Computed values

We ran DFT (PBE) on HfUTe3 (space group Cmcm) and found that its largest atomic moment is 2.71 μB, its magnetisation is 0.26 T, its size of the spin polarisation at Fermi level is 68 % and its lead of parallel spins over the best other order is 10 meV per magnetic atom. When D019 PtCo3 is calculated with DFT (PBE), the density is 12.62 g/cm³, the energy above competing phases is -50 meV/atom, the cohesive energy is 5.24 eV/atom and the states at Fermi level is 0.57 per eV per atom. When LaTaO6Te (space group Cmc2_1) (without spin polarization) is calculated with DFT (PBE), the formation energy is -2.47 eV/atom. We ran r2SCAN meta-GGA on K4As2O7I2 (space group C2) and found that its magnetic moment is 0.00 μB/atom.